Calculations on Heusler SnCo$_2$Mn (sheared by +2.25% between the [110] and [001] axes) with GGA-PBEsol yield a mean density of states in a window of roughly ±0.2 eV centred on E$_F$ of 0.331 states/eV per atom, a ⟨v$_F$⟩ of 5.290 10⁵ m/s, a spin polarization ratio near the Fermi energy of 82.09 %, a highest spin moment of any atom of 3.137 Bohr magnetons, an E$_{strained}$ − E$_{unstrained}$ of 2.474 meV atom⁻¹ and a σ$_{shear}$ of 2.744 GPa. Experiment gives unstrained SnCo2Mn (L2_1, Fm-3m) an ordered moment of 3.6 μB (for Mn).
Calculations on InCuPd$_2$ (No. 123) with HSE03 yield a mean density of states in a window of roughly ±0.2 eV centred on E$_F$ of 0.176 states/eV per atom and a ⟨v$_F$⟩ of 8.438 10⁵ m/s.
With DFT-LDA, we obtain for TaPt (Cmcm) (-1.5% biaxial strain in the (010) plane) a mean density of states in a window of roughly ±0.2 eV centred on E$_F$ of 0.875 states/eV per atom and a ⟨v$_F$⟩ of 3.704 10⁵ m/s.
Calculations on TaHf$_3$CN$_3$ (No. 221) (in the Hf$_3$ZrCN$_3$ lattice) with r2SCAN meta-GGA yield a mean density of states in a window of roughly ±0.2 eV centred on E$_F$ of 0.307 states/eV per atom.
Calculations on Ga$_4$Au$_2$Sc (No. 166) with HSE12s yield a mean density of states in a window of roughly ±0.2 eV centred on E$_F$ of 0.233 states/eV per atom.
With r2SCAN-L, we obtain for SnCo$_2$Si$_2$ (No. 164) a mean density of states in a window of roughly ±0.2 eV centred on E$_F$ of 0.383 states/eV per atom.
Calculations on Ti$_6$N (No. 65) with HSE06 hybrid DFT yield a mean density of states in a window of roughly ±0.2 eV centred on E$_F$ of 0.341 states/eV per atom, a G$_{VRH}$ of 100.4 GPa, an aggregate Young's modulus Y (VRH) of 243.7 GPa, a Poisson's ratio (Hill) of 0.214, a longitudinal sound speed in the polycrystalline material of 7.619 km s⁻¹ and a transverse acoustic velocity v$_T$ in polycrystalline form of 4.596 km s⁻¹.
Calculations on GaInAg$_2$ (No. 123) with r2SCAN+rVV10 yield a mean density of states in a window of roughly ±0.2 eV centred on E$_F$ of 0.313 states/eV per atom.